Computed values

* tetragonal KAgGa2S4 in I-42m, No. 121: DFT-PBEsol (remark: doubtful) static dielectric constant κ 9